Simulation summary

Compound, Space group, System, Theory, Remark, "Lowest resonant phonon-scattering frequency (sharp or broad, from the scattering phase shifts) [THz]"
3C-SiC, F-43m, "W on Si's site, neutral, 2 unpaired electrons", HSE06 (partly with r²SCAN force constants) + T-matrix, "not checked against measurements; leaves out scattering by the defect's spin or reorientation; from a small supercell, whose images affect the defect strongly", 3.1
rhombohedral indium gallium zinc oxide (ZnInGaO4), "R3m, No. 160", "V_Zn, ordered host, defect in charge state -2", HSE06 (partly with r²SCAN force constants) + T-matrix, "not checked against measurements; the defect's scattering is probably a little low; a charged defect's resonance can depend on the cell's size; the real, disordered material conducts heat much less well; a lower structure may have been missed; this charge state may not be the stable one", 2.6
α-Al2O3, R-3c, "Sr on Al's site, charge -1, Sr relaxed off the site", HSE06 (partly with r²SCAN force constants) + T-matrix, not checked against measurements; the defect's scattering is probably a little low; a charged defect's resonance can depend on the cell's size, 3.7
B1 magnesium oxide, -, "point defect Hf_Mg, q = +1, 1 unpaired spin", r²SCAN + T-matrix, not checked against measurements; the defect's scattering is probably a little low; a charged defect's resonance can depend on the cell's size; leaves out scattering by the defect's spin or reorientation, 3.8
diamond cubic Si, Fd-3m, "Ru on Si's site, neutral", PBEsol (partly with r²SCAN force constants) + T-matrix, "not checked against measurements; from a small supercell, whose images affect the defect strongly", 2.5
cubic boron arsenide, "F-43m, No. 216", "point defect Mg_i, q = +2", PBEsol (partly with r²SCAN force constants) + T-matrix, "not checked against measurements; from a small supercell, whose images affect the defect strongly", 7.6
ZB indium phosphide, -, "point defect N_i, zero net charge, N↑ − N↓ = 1", r²SCAN + T-matrix, "not checked against measurements; leaves out scattering by the defect's spin or reorientation; rough, as an atom is too loosely held to be harmonic", 1.4
alpha-gallium oxide, "R-3c, No. 167", "point defect B_Ga, defect charge +4, B relaxes away from the ideal site", r²SCAN + T-matrix, "not checked against measurements; the defect's scattering is probably a little low; a charged defect's resonance can depend on the cell's size; rough, as an atom is too loosely held to be harmonic", 1.4